Calculated properties

compound, theory, remark, result
one sulfur atom on free-standing single-layer hexagonal BN containing a single boron vacancy, r2SCAN+rVV10, r2SCAN+rVV10 missed the one such barrier measured, relative energy ΔE at the permeation TS (vs. free atom) -3.78 eV; TS energy for passing through the layer relative to the pristine-layer adatom -3.03 eV
"one Sr atom on free-standing monolayer 1H-NbS2 with two S vacancies, one in each face and as close as they can be", RPBE on rev-vdW-DF2 geometries, the same calculation in r2SCAN+rVV10 missed its lab check, "ETS (through-sheet penetration, free atom = 0) -0.55 eV; energy at the top of the pass-through path measured from the adatom state on the pristine monolayer 3.92 eV"
isolated Re atom on substrate-free 1H-WSe2 single layer with two side-by-side through-thickness Se divacancies, HSE06+rVV10 on r2SCAN+rVV10 geometries, the same calculation in r2SCAN+rVV10 missed its lab check, "ETS (through-sheet penetration, free atom = 0) -5.02 eV; energy at the top of the pass-through path measured from the adatom state on the pristine monolayer -4.47 eV"
single O atom on free-standing single-layer 1H-MoS2 with a monovacancy in the upper S plane, rev-vdW-DF2 on r2SCAN+rVV10 geometries, "r2SCAN+rVV10 missed the one such barrier measured; bonds of the sheet break open; the guest pulls one of the sheet's atoms from its place; partly strain, at r2SCAN+rVV10's lattice constant", relative energy ΔE at the permeation TS (vs. free atom) -1.10 eV; energy relative to ½ O2 at the transition state for passing through 1.96 eV; TS energy for passing through the layer relative to the pristine-layer adatom 2.52 eV